compound  symmetry  system  method  result
epsilon-indium monoselenide  -  biaxially strained by +1.5% in the (0001) plane  PET-OMAD-S+D3(BJ) (machine-learned potential)  energy relative to the unstrained structure 3.231 meV per atom; mean biaxial stress (tension positive) 1.187 GPa
ordered Sn0.5Ge0.5Te  R-3m, #166  [11-20] axis strained uniaxially by -1%  PET-OMat-S (machine-learned potential)  energy relative to the unstrained structure 0.271 meV per atom; σ (uniaxial, tension positive) -0.302 GPa